formula & space group & case & experiment & functional & remark & result \\
\hline
SnGe3S2Se2 & Pm & -2.4% uniaxial strain along [010] & - & rev-vdW-DF2 & - & orientationally averaged effective hole mass (harmonic average) 0.410 m_e; E(ε) − E(0) 2.257 meV/atom; uniaxial stress (+ tensile, − compressive) -1.286 GPa \\
MgSiO3 & R3c & - & MgSiO3 (enstatite, Pbca): band gap = 8.8 eV (300 K, normal-incidence specular reflectance) & GW (G0W0 from PBEsol) & - & theoretical lowest direct band-gap energy E$_{dir}$ 7.810 eV \\
cubic Ni$_{2}$PdSn intermetallic & Fm$\bar{3}$m, cubic & using the Ni$_{2}$CuSn cell parameters & - & optB88-vdW & - & DOS within ~0.2 eV of E$_{F}$ 0.586 states/eV per atom; Fermi velocity averaged over the Fermi surface 5.731 10⁵ m/s; largest local magnetic moment (spin contribution) 0.000 μB \\
Ca2MgZn3O6 & R3 & - & - & PBE+D3(BJ) & - & orientationally averaged effective hole mass (harmonic average) 2.739 m_e \\
tetragonal K$_{3}$BaSe$_{2}$Br & P4/mmm, tetragonal & - & - & PBEsol & - & CBM effective mass 0.34 m_e \\
hexagonal Ge$_{3}$Sb$_{4}$ & P6$_{3}$/m, hexagonal & - & - & PBEsol & - & lowest q = 0 optical phonon frequency ν$_{opt}$ (minus sign if imaginary) -59.05 cm-1 \\
tetragonal lithium lutetium chloride (Li$_{2}$LuCl$_{5}$) & I4/m, tetragonal & - & - & WC & doubtful & CBM effective mass 1.15 m_e \\
Ti$_{3}$C$_{2}$Si MAX phase & - & ε$_{biax}$ = +3% in the (0001) plane, all other strains zero & - & PBE & - & DOS within ~0.4 eV of E$_{F}$ 0.332 states/eV per atom; E(ε) − E(0) 28.32 meV/atom; mean in-plane stress (negative in compression) 11.90 GPa \\
monoclinic titanium tantalum niobium carbide (Ti$_{3}$TaNb$_{2}$C$_{6}$) & P2/m, monoclinic & [100]–[001] shear strain: +4.5% & - & r2SCAN & - & DOS within ~0.4 eV of E$_{F}$ 0.285 states/eV per atom; E(ε) − E(0) 15.00 meV/atom; shear stress 9.883 GPa \\
orthorhombic FeAsI & Pmn2$_{1}$, orthorhombic & - & - & r2SCAN & without LO-TO splitting & highest phonon wavenumber at q = 0 (without LO–TO splitting) 281 cm-1 \\
TiCoSi & P-62m & -0.5% biaxial strain in the (0001) plane & - & SevenNet-0 (machine-learned potential) & - & E(ε) − E(0) 0.384 meV/atom; mean in-plane stress (negative in compression) -0.966 GPa \\
omeiite (OsAs$_{2}$) & - & biaxial ε$_{∥}$ = +1%, (010) plane & - & PBE & - & orientationally averaged effective hole mass (harmonic average) 1.109 m_e; E(ε) − E(0) 3.806 meV/atom; mean in-plane stress (negative in compression) 3.584 GPa \\
tetragonal CsO$_{2}$ & - & ε$_{biax}$ = +2% in the (001) plane, all other strains zero & - & LDA & - & lowest q = 0 optical phonon frequency ν$_{opt}$ (minus sign if imaginary) 131.3 cm-1 \\
AlPb2TaO6 & Pmm2 & - & - & MACE-MPA-0 (machine-learned potential) & - & enthalpy of formation -2.3 eV per atom \\
CsCl-type RuAl & - & uniaxial strain ∥ [001]: -0.8% & - & PET-MAD-S 1.6 (machine-learned potential) & - & lowest q = 0 optical phonon frequency ν$_{opt}$ (minus sign if imaginary) 321.1 cm-1 \\
KTi2CP & P4mm & - & - & PBEsol & - & bulk modulus B 51 GPa \\